With PBE+D3(BJ), we obtain for Si3Ge3N8 (No. 5) (remark: doubtful: it includes the strain energy of another functional's geometry) a Ge3N4–Si3N4 mixing energy (I-43d endmembers as reference) of 2.790 meV/atom.